B3 MgSe, (110)-oriented surface by r²SCAN => valence band maximum below the vacuum level 6.45 eV